C₆H₁₂N₂PdS₄ (P1̄), at a pressure of 1.5 GPa by r²SCAN+D3(BJ) (remark: doubtful) => average electron effective mass 4.70 m₀
CuAs2O6 (P-1) by r2SCAN (remark: doubtful) => average electron effective mass 5.70 m₀
C₂₀H₁₀N₄O₂ (P1̄), at a pressure of 1 GPa by r²SCAN+D3(BJ) => average electron effective mass 1.77 m₀
Mg2Hg2ZnTe5 (I-4m2), +2% biaxial strain in the (001) plane by OFR2 => average electron effective mass 0.09 m₀
YSc₃O₆ (R3̄) by MS-B86bl => average electron effective mass 1.41 m₀
NaSrRhF₆ (P312), (0001) biaxial strain, ε = +2.4% by HSE06 (remark: doubtful) => average electron effective mass 4.32 m₀
C₂₆H₁₂S₈ (P1̄), at a pressure of 1 GPa by rVV10 (remark: doubtful) => average electron effective mass 2.18 m₀
C4H6I2N2Zn (Cmcm), at 2 GPa by LDA (remark: doubtful) => average electron effective mass 2.23 m₀
Mg₈SSe₇ (P3m1), (0001) biaxial strain, ε = -1.5% by HSE06 => average electron effective mass 0.22 m₀
Ga₂Se₂Te (I4₁md), (001) biaxial strain, ε = -0.75% by SOGGA => average electron effective mass 0.32 m₀
SrTa2O6 (P4/mmm) by LDA (remark: doubtful) => average electron effective mass 0.38 m₀
CaB₂S₄ (I4/m) by TASK => average electron effective mass 1.30 m₀
tetragonal perovskite SrSnO₃, uniaxial [110] strain of -3.6% by AM05 => average electron effective mass 0.30 m₀
In₂Ga₂SSe₃ (Pm), (001) biaxial strain, ε = -2.4% by r²SCAN+D3(BJ) => average electron effective mass 0.22 m₀
Lu3O4Br (P4/mmm) by PBEsol => average electron effective mass 0.33 m₀
HfNF (R3̄m) by HSE06 (remark: doubtful: two programs disagree under PBEsol) => average electron effective mass 0.88 m₀
As₃N₅ (C2/c), at a pressure of 10 GPa by r2SCAN (remark: doubtful: the cell's symmetry or starting geometry may have kept it from a lower structure) => average electron effective mass 0.31 m₀
Pb₂Hf₂ZrO₈ (C2/m), at a pressure of 10 GPa by PBEsol (remark: doubtful) => average electron effective mass 1.06 m₀
Al₂SeS (P2₁/m) by MS-PBEl (remark: doubtful) => average electron effective mass 0.46 m₀
Ca₅P₈ (C2/m), (001) biaxial strain, ε = -1% by HSE06 (remark: doubtful) => average electron effective mass 0.46 m₀
SnPt₃S₈ (C2/m) by r²SCAN+rVV10 => average electron effective mass 0.50 m₀
Be₂Mg₃Se₂Te₃ (R3m), (0001) biaxial strain, ε = +1% by SCAN+rVV10 => average electron effective mass 0.25 m₀
MgLu₂SiO₆ (R3̄) by TASK => average electron effective mass 1.26 m₀
AuRhS2 (P63/mmc) by r2SCAN => average electron effective mass 0.37 m₀
Ag3GeF7 (R3m) by LDA => average electron effective mass 0.44 m₀
NaHfPO₅ (C2/c) by r2SCAN => average electron effective mass 1.03 m₀
C₅H₉Cl₄Hg₂NO₂ (P1) by GAM => average electron effective mass 1.00 m₀
Na₃Ba₃Sb₂Bi (P6̄2m), [112̄0]–[0001] shear strain: +3.6% by r2SCAN => average electron effective mass 0.24 m₀
CdPbHg₄Se₂Te₄ (C2) by r²SCAN+rVV10 => average electron effective mass 0.61 m₀
Au₂AlBSe₄ (I4̄) by r²SCAN+D3(BJ) => average electron effective mass 0.10 m₀
anatase TiO2 (I41/amd), +2.25% shear strain between [001] and [100] by PBEsol => average electron effective mass 0.57 m₀; vs lab value: unstrained TiO2 (anatase, I41/amd): electron mass = 1 m_e (approximate)
AgBi₂S₃Cl (P2₁/m), (001) biaxial strain, ε = -2% by PBEsol => average electron effective mass 0.35 m₀